Ga3Pd12W (P4/mmm) was studied in r2SCAN meta-GGA, where its mean Bader basin volume (W) equals 13.6 Å³, its mean Bader basin volume (Pd) equals 15.5 Å³ and its mean Bader basin volume (Ga) equals 12.2 Å³.
Within r2SCAN meta-GGA, Bi2YTlO6 (R3) is found to have a mean Bader basin volume (Tl) of 16.7 Å³, a mean Bader basin volume (Y) of 12.9 Å³, a mean Bader basin volume (Bi) of 19.9 Å³ and a mean Bader basin volume (O) of 14.6 Å³.
Within r2SCAN meta-GGA, Li2Ba2US5 (C2/m) is found to have a mean Bader basin volume (Li) of 3.6 Å³, a mean Bader basin volume (Ba) of 26.9 Å³, a mean Bader basin volume (U) of 19.9 Å³ and a mean Bader basin volume (S) of 33.1 Å³.
Within r2SCAN+rVV10, C11H10BrN3O (P-1) is found to have a mean Bader basin volume (C) of 9.9 Å³, a mean Bader basin volume (H) of 6.0 Å³, a mean Bader basin volume (O) of 18.3 Å³, a mean Bader basin volume (N) of 12.3 Å³ and a mean Bader basin volume (Br) of 35.1 Å³.
Zn2IrSr3 (Pnma) was studied in r2SCAN meta-GGA, where its mean Bader basin volume (Sr) equals 24.0 Å³, its mean Bader basin volume (Ir) equals 35.4 Å³ and its mean Bader basin volume (Zn) equals 36.5 Å³.
Within r2SCAN+rVV10, Sn2SiSe4 (P21/m) is found to have a mean Bader basin volume (Sn) of 25.8 Å³, a mean Bader basin volume (Si) of 7.8 Å³ and a mean Bader basin volume (Se) of 32.6 Å³.
Within r2SCAN+U+rVV10, Sn2CrF6 (P-1) is found to have a mean Bader basin volume (Cr) of 11.1 Å³, a mean Bader basin volume (Sn) of 22.7 Å³ and a mean Bader basin volume (F) of 13.7 Å³.
ThHg2Cs2S5 (P2/c) was studied in r2SCAN+rVV10, where its mean Bader basin volume (Cs) equals 37.6 Å³, its mean Bader basin volume (Hg) equals 25.3 Å³, its mean Bader basin volume (Th) equals 21.0 Å³ and its mean Bader basin volume (S) equals 31.7 Å³.